| Crystal | Space group | Method | Result |
|---|---|---|---|
| CrNiAs (chromium nickel arsenide) | P4/nmm, No. 129 | GGA-PBE | density 7.64 g/cm³; cohesive energy 4.14 eV/atom; states at Fermi level 0.23 per eV per atom |
| NaBC₂ | C2, No. 5 | r²SCAN | shear modulus 100 GPa; Young's modulus 243 GPa |
| HfMoP (hafnium molybdenum phosphide) | P-62m, No. 189 | r²SCAN | shear modulus 128 GPa; Young's modulus 321 GPa |
| MgAlSe2Br | P3m1 | r2SCAN+rVV10 | energy of formation -1.31 eV/atom |